Computed values

cubic AlRuSr₂O₆ (Fm-3m) by SevenNet-0 (machine-learned potential) (remark: not the ground state) => formation energy -2.3 eV per atom
triclinic Au₂SrSiS₃Se (P1) by LDA (remark: doubtful: it includes the strain energy of another functional's geometry) => formation energy -0.8 eV per atom